1. NdZn(111) grown on Mg(0001): r2SCAN+rVV10 work of interfacial separation 1.62 J m⁻², shortest interfacial contact distance 2.63 Å, V_CPD -0.230 eV
2. GeSe(001) grown on CaMg₂As₂(0001): r2SCAN+rVV10 work of interfacial separation 0.524 J m⁻², shortest interfacial contact distance 2.56 Å, interface dipole potential 0.926 eV
3. LaS(100) grown on RbDyS₂(0001): r2SCAN+rVV10 (remark: this method failed a lab check: work of separation) work of interfacial separation 0.190 J m⁻²
4. SnNb₂O₆(100) grown on MoSe₂(0001): r2SCAN+rVV10 work of interfacial separation 0.218 J m⁻², shortest interfacial contact distance 3.42 Å, interface dipole potential 0.0368 eV
5. MoP(10-10) grown on Cu₂CdSiS₄(110): r2SCAN+rVV10 (remark: this method failed a lab check: work of separation) work of interfacial separation 0.619 J m⁻²
6. AlB2-type YSi₂(10-11) grown on CoGe₂(201): r2SCAN+rVV10 work of interfacial separation 1.99 J m⁻², shortest interfacial contact distance 2.17 Å, V_CPD -0.643 eV
7. CuTe(001) grown on Cu(100): r2SCAN+rVV10 work of interfacial separation 1.10 J m⁻², shortest interfacial contact distance 2.70 Å, V_CPD -0.0279 eV
8. AlN(10-10) grown on InGa₃N₄(010) [wurtzite (11-20)]: r2SCAN+rVV10 work of interfacial separation 2.08 J m⁻², shortest interfacial contact distance 1.93 Å, interface dipole potential -0.0458 eV
9. SrHBr(001) grown on InP(110), fit 2: r2SCAN+rVV10 work of interfacial separation 0.182 J m⁻², shortest interfacial contact distance 3.42 Å, interface dipole potential -0.0755 eV
10. Fm-3m Al(110) on I-42d ZnSnSb2(110), fit 3: r2SCAN+rVV10 (remark: this method failed a lab check: work of separation) work of interfacial separation 1.09 J m⁻²
11. RbErO₂(0001) grown on ScVO₄(100): r2SCAN+rVV10 work of interfacial separation 0.519 J m⁻², shortest interfacial contact distance 2.98 Å, interface dipole potential -3.46 eV
12. Sn(100) on ZrO2(111) (baddeleyite structure): r2SCAN+rVV10 (remark: this method failed a lab check: a work of adhesion's change between two substrates) work of separation (WoS) 0.470 J m⁻², adhesion energy Wad (capped at twice the metal's surface energy) 0.473 J m⁻², wetting angle 102 deg
13. LaFeO₃(100) grown on LaScO₃(100): r2SCAN+rVV10 work of interfacial separation 2.78 J m⁻², shortest interfacial contact distance 2.01 Å, interface dipole potential 0.236 eV
14. F-43m CuCl(110) on P63mc ZnO(11-20): r2SCAN+rVV10 work of interfacial separation 0.574 J m⁻², shortest interfacial contact distance 1.89 Å, interface dipole potential 0.238 eV
15. R-3 ZnTiO3(0001) on P63/mmc WS2(0001): r2SCAN+rVV10 work of interfacial separation 0.534 J m⁻², shortest interfacial contact distance 2.63 Å, interface dipole potential 0.620 eV
16. Cs₂PbCl₆(111) grown on Bi₂Se₃(0001): r2SCAN+rVV10 work of interfacial separation 0.207 J m⁻², shortest interfacial contact distance 3.55 Å, interface dipole potential -0.189 eV
17. P21/m Ta2Se3(10-1) on R-3 ZnPdF6(01-12): r2SCAN+rVV10 (remark: this method failed a lab check: work of separation) work of interfacial separation 0.915 J m⁻²
18. C2/c BiVO4(010) on R-3m BaTiF6(10-10): r2SCAN+rVV10 work of interfacial separation 0.493 J m⁻², shortest interfacial contact distance 2.54 Å, interface dipole potential 0.274 eV
19. BaTe(100) grown on cubic ZnS(110): r2SCAN+rVV10 work of interfacial separation 0.376 J m⁻², shortest interfacial contact distance 2.74 Å, interface dipole potential -1.23 eV
20. Ni₃C(11-23) grown on Pd₂₀Te₇(11-20): r2SCAN+rVV10 work of interfacial separation 2.86 J m⁻², shortest interfacial contact distance 2.08 Å, V_CPD 0.207 eV
21. F-43m AlP(100) on Cm InGa3N4(010) [wurtzite (11-20)]: r2SCAN+rVV10 work of interfacial separation 2.15 J m⁻², shortest interfacial contact distance 1.83 Å, interface dipole potential 0.0334 eV
22. Cu₂GeS₃(010) grown on InTaO₄(110): r2SCAN+rVV10 work of interfacial separation 1.12 J m⁻², shortest interfacial contact distance 1.84 Å, interface dipole potential 0.639 eV
23. TiSi₂(021) [Cmcm] grown on Cu(110), fit 3: r2SCAN+rVV10 work of interfacial separation 2.99 J m⁻², shortest interfacial contact distance 2.24 Å, V_CPD 0.362 eV
24. rhombohedral Ga₂O₃(0001) grown on Na₂Se(111): r2SCAN+rVV10 work of interfacial separation 1.92 J m⁻², shortest interfacial contact distance 2.28 Å, interface dipole potential 2.53 eV